1. BiMoN3 (bismuth molybdenum nitride) in Ama2, #40, +2% uniaxial strain along [100]: RS-DDH computed band gap 1.18 eV